Simulation summary

Q: What does DFT-LDA give for zinc-blende SiGe (F-43m)?
A: The highest zone-centre vibration of the computed cell is 416.6 cm⁻¹ and the energy of mixing from Si and Ge in the Fd-3m structure is 15.24 meV/atom.

Task: estimate the GGA-PBE result for a neutral zinc vacancy (VZn) in ZnCdSSe (No. 25) (32-site supercell).
Answer: mean outward shift of the defect site's first shell of neighbours -0.048 Å and largest shift of a host atom 0.168 Å

Task: estimate the DFT-LDA result for hafnium at the tantalum position (HfTa) in NbTaLi2S6 (No. 26) (substitution level 1/4) (remark: doubtful: it includes the strain energy of another functional's geometry).
Answer: substitution energy -0.67 eV

Q: What does GGA-PBE give for SnTiHf2Pb4O12 (No. 44)?
A: The mean electron mass is 0.33 m_e.

Q: What does DFT-LDA give for a (110)-oriented film of InAs (~9 Å thick, outermost As replaced by N)?
A: The ionization energy is 5.09 eV.

Task: estimate the HSE result for the (110) surface plane of ordered Sc0.5In0.5N (No. 123) (film thickness 4.6 Å).
Answer: ionization energy 4.13 eV

Q: What does LAK give for W3Nb2 (No. 139)?
A: The density of states within about 0.4 eV of the Fermi level is 0.530 states/eV per atom.

Q: What does RPBE give for the (110) surface of ZrTiO4 (Pmc21) (10.8 Å film)?
A: The electron affinity is 4.16 eV.

Q: What does HSE06@PBE give for In4TeSeS2 (No. 6)?
A: The calculated band gap is 1.07 eV.

Q: What does GGA-PBE give for the (010) surface of InGaSb2 (Cm) (5.8 Å film)?
A: The work function is 4.36 eV.

Q: What does GGA-PBEsol give for the (110) surface of Mn2ZnAl (P4/mmm) (7.7 Å film)?
A: The surface energy is 2.07 J/m2.

Task: estimate the GGA-PBEsol result for scandium at the hafnium position (ScHf) (site 2 of 2) in ordered Hf0.75Zr0.25O2 (No. 111) (substitution level 1/6) (remark: doubtful).
Answer: mean distance from the doped site to its 4 nearest neighbours 2.083 Å